| crystal | space group | system | method | remark | result |
|---|---|---|---|---|---|
| monoclinic HfO2 | P21/c | C on O's site next to C on O's site, charge -2, at a 4-fold site of O and a 3-fold site of O, C1 symmetry, local vibrational mode: the highest of 2, mainly a stretch of C-C | r2SCAN | its lab check passed, but had no case like this | isotope shift of the harmonic wavenumber (¹³C in place of ¹²C at both of the defect's C) -37.3 cm-1 |
| 4H-SiC | P63mc | As on Si's site next to Mg on Si's site, 4H polytype, charge +1, Cs symmetry, local vibrational mode: the highest of 4, mostly of atoms other than the defect's Mg, in a phonon gap | r2SCAN | its lab check passed, but had no case like this | isotope shift of the harmonic wavenumber (²⁶Mg in place of ²⁴Mg at the defect's Mg) -1.7 cm-1; isotope shift of the harmonic wavenumber (¹³C in place of ¹²C at a C 2.07 Å from the defect's Mg) -18.6 cm-1 |
| c-Si | - | N–Sn defect pair (N(Si)–Sn(Si)), charge 0, C3v symmetry, local vibrational mode: the only one, 2-fold degenerate | r2SCAN | - | isotope shift of the harmonic wavenumber (¹⁵N in place of ¹⁴N at the defect's N) -15.7 cm-1 |
| wurtzite GaN | P63mc | vacancy of Ga next to interstitial H, charge -1, C1 but nearly Cs symmetry, local vibrational mode: the 2nd highest of 4, a bend or wag of H across its bond to N | r2SCAN | - | isotope shift of the harmonic wavenumber (D in place of the defect's H) -261.7 cm-1; harmonic H/D wavenumber ratio (D in place of the defect's H) 1.331; isotope shift of the harmonic wavenumber (¹⁵N in place of ¹⁴N at an N 1.03 Å from the defect's H) -2.3 cm-1 |